With revPBE, we obtain for CsRbH4P2O8 (space group #6) an electron band mass of 0.51 m0.

With DFT-LDA, we obtain for TiGe2O6 (space group #5) an electron band mass of 1.22 m0.

With vdW-DF-C09, we obtain for CsKMg2F6 (space group #225) an electron band mass of 0.46 m0.

Calculations on ordered Zn0.2Cd0.8Se (space group #8) with DFT-LDA yield an electron band mass of 0.06 m0.

Calculations on ZrPI (space group #156) with DFT-LDA yield an electron band mass of 0.64 m0.

With PBE+D3(BJ), we obtain for MgIn2Se4 (space group #166) an electron band mass of 0.10 m0.

Calculations on ZrGeSi4N8 (space group #6) with GFN1-xTB (tight binding) (remark: doubtful) yield an electron band mass of 3.62 m0.

Calculations on ordered Ge1.5Si1.5N4 (space group #44) with DFT (PBE) yield an electron band mass of 0.38 m0.

With DFT (PBEsol), we obtain for K3TaNbSbO9 (space group Amm2) an electron band mass of 0.46 m0.

With r2SCAN meta-GGA, we obtain for high quartz (SiO2) an electron band mass of 0.52 m0. Measurements on SiO2 (amorphous) find an electron mass of 0.5 m_e (film, tunnelling effective mass, thermally grown thin oxide, Fowler-Nordheim tunnelling).

With DFT-LDA, we obtain for Al4AsP3 (space group P-43m) an electron band mass of 0.29 m0.

With GLLB-SC, we obtain for a 2D slab of ordered HfS0.5Se1.5 (space group #6) (1-layer) an electron band mass of 0.39 m0.

Calculations on Al6As4SbP (space group #21) with PBEsol+D3(BJ) (remark: doubtful) yield an electron band mass of 0.23 m0.

Calculations on a sheet of InGaS2 (space group P-3m1) (3 layers) with DFT-LDA yield an electron band mass of 0.18 m0.

Calculations on a 2D slab of W2MoTe3SSe2 with r2SCAN meta-GGA yield an electron band mass of 0.44 m0.

With WC, we obtain for Cd2Al3CrS8 (space group #166) an electron band mass of 0.59 m0.

Calculations on a sheet of InGaSe2 (space group Cm) (2 layers) with DFT-LDA yield an electron band mass of 0.14 m0.

Calculations on BaSrHfTiO6 (space group #47) with revPBE yield an electron band mass of 0.64 m0.

Calculations on InAl4GaN6 (space group #8) with DFT (PBEsol) yield an electron band mass of 0.26 m0.

With DFT-LDA, we obtain for CsKCd2Cl6 (space group Fm-3m) an electron band mass of 0.23 m0.

With DFT (PBE), we obtain for Ca6N2SbAs (space group #225) an electron band mass of 0.21 m0.

With DFT (PBE), we obtain for ScInGa2O6 (space group #146) an electron band mass of 0.28 m0.

Calculations on ZnSiN2 (space group #160) with optB88-vdW yield an electron band mass of 0.22 m0.

Calculations on WMoSe3Te (space group #12) with r2SCAN+D3(BJ) yield an electron band mass of 0.56 m0.

With DFT (PBEsol), we obtain for CdZn4S4Se (space group #160) an electron band mass of 0.13 m0.

Calculations on La3LuO6 (space group #8) with r2SCAN meta-GGA yield an electron band mass of 1.63 m0.

With r2SCAN meta-GGA, we obtain for Cs2PbCdBr3Cl3 (space group #47) an electron band mass of 0.34 m0.

With PBEsol+U, we obtain for HfZrVTiO8 (space group Cmm2) (remark: doubtful) an electron band mass of 2.17 m0.

With DFT (PBEsol), we obtain for Sc5GaN6 (space group #189) an electron band mass of 0.44 m0.

With PBE+D3, we obtain for MgGa2SnN4 (space group #6) (remark: doubtful: the cell isn't fully relaxed) an electron band mass of 0.12 m0.

Calculations on Pb4SO3 (space group Pm) with DFT (PBE) yield an electron band mass of 0.62 m0.

With DFT (PBE), we obtain for In3Al2GaN6 (space group #8) an electron band mass of 0.13 m0.